Task: estimate the DFT-PBEsol result for the Ag-Au-Al compound AgAu3Al2 (Amm2, orthorhombic).
Answer: average DOS within approximately ±0.4 eV of the Fermi level 0.233 states/eV per atom

Q: What does DFT-PBEsol give for the neutral Ta_Au defect in Ta-Au compound Ta3Au (P4/mmm, tetragonal) (32-atom cell)?
A: The average DOS within approximately ±0.4 eV of the Fermi level is 0.860 states/eV per atom.

Task: estimate the DFT-PBEsol result for the Ru_Rh defect in Mg-Rh-Ag compound Mg5RhAg (P4/mmm, tetragonal) (1 in 4).
Answer: average DOS within approximately ±0.4 eV of the Fermi level 0.406 states/eV per atom

Q: What does DFT (LDA) give for the Sr-Pt-Ag compound Sr5PtAg2 (P-1, triclinic)?
A: The average DOS within approximately ±0.4 eV of the Fermi level is 0.561 states/eV per atom.

Q: What does DFT-HSE06 give for the Cu_Zn defect in calcium zinc silicide (CaZnSi) (P63/mmc, hexagonal) (1 in 8)?
A: The average DOS within approximately ±0.4 eV of the Fermi level is 0.145 states/eV per atom.

Task: estimate the DFT-r2SCAN result for the Mn_Co defect in Mo-Rh-Co compound Mo2Rh3Co3 (P-6m2, hexagonal) (1 in 9).
Answer: average DOS within approximately ±0.4 eV of the Fermi level 0.713 states/eV per atom, spin polarization around the Fermi energy -6.22 %, net spin magnetic moment per cell 12.47 Bohr magnetons and maximum atom-resolved spin moment 3.464 Bohr magnetons

Task: estimate the r2SCAN+rVV10 result for Pt7Cu (Fm-3m).
Answer: average DOS within approximately ±0.4 eV of the Fermi level 1.118 states/eV per atom

Q: What does rev-vdW-DF2 give for Ir3RhAl4 (I4/mmm)?
A: The average DOS within approximately ±0.4 eV of the Fermi level is 0.330 states/eV per atom.